Computed values

[r2SCAN] YMg14Ti (Pm): DOS at EF = 0.38 per eV per atom
[r2SCAN] tetragonal Mg3Au4 (I4/mmm): DOS at EF = 0.27 per eV per atom
[r2SCAN] tetragonal Sc2NbCo5Si2 (P4/mbm): DOS at EF = 0.34 per eV per atom
[r2SCAN] monoclinic Rh4IrCu (C2/m): DOS at EF = 1.40 per eV per atom
[r2SCAN] orthorhombic BaIn3 (Cmcm): DOS at EF = 0.38 per eV per atom
[r2SCAN] Ti5In6 (Immm): DOS at EF = 0.49 per eV per atom
[r2SCAN+U] Sr5Ti4MoO15 (Cmmm): DOS at EF = 0.027 per eV per atom
[r2SCAN+rVV10] tetragonal Ba2Eu2Sb2O (I4/mmm): DOS at EF = 0.096 per eV per atom
[r2SCAN] Ce2Co15Ga2 (R-3m): DOS at EF = 0.71 per eV per atom
[r2SCAN] orthorhombic CaZn (Pnma): DOS at EF = 0.67 per eV per atom
[r2SCAN] tetragonal YPd15In4 (P4/mmm): DOS at EF = 0.69 per eV per atom
[r2SCAN] tetragonal PrAu2Al2 (P4/nmm): DOS at EF = 0.47 per eV per atom
[r2SCAN] PdPt14Ga (Amm2): DOS at EF = 1.52 per eV per atom
[r2SCAN] Ag5Zn2Ga12 (C2/m): DOS at EF = 0.28 per eV per atom
[r2SCAN] cubic Sr4Rh7P6 (Im-3m): DOS at EF = 0.26 per eV per atom
[r2SCAN] rhombohedral Sc2PS (R-3m): DOS at EF = 0.37 per eV per atom
[r2SCAN] monoclinic Sc2Co2Sn (C2/c): DOS at EF = 0.45 per eV per atom
[r2SCAN] orthorhombic Ba13Sr3 (Amm2): DOS at EF = 0.40 per eV per atom
[r2SCAN] hexagonal Ni5Pt (P-62m): DOS at EF = 1.38 per eV per atom
[r2SCAN] Ag2Ga2Al3 (P-1): DOS at EF = 0.32 per eV per atom
[r2SCAN] hexagonal ScNiIn (P-62m): DOS at EF = 0.84 per eV per atom
[r2SCAN] tetragonal Y2NiPt3Si4 (P-4m2): DOS at EF = 0.48 per eV per atom
[r2SCAN] orthorhombic MgCu5In7 (Imm2): DOS at EF = 0.28 per eV per atom
[r2SCAN] tetragonal CaRh2GaSi (P4/nmm): DOS at EF = 0.34 per eV per atom